Calculated properties

Q: What does r2SCAN ΔSCF on r2SCAN+rVV10 geometries give for an F atom (bonded to Hf of the surface; accepting an H bond from O) of reacted F2 (split into 2 × F (on Hf)) on hydroxylated monoclinic HfO2(001) surface (7.6 bridging OH/nm²) (surface coverage 0.95 nm⁻²) (remark: its lab check passed, but had no case like this; other products may be lower)?
A: The F 1s binding energy (referenced to the vacuum level of the adsorbate-free surface, calibrated to one measured line) is 689.31 eV.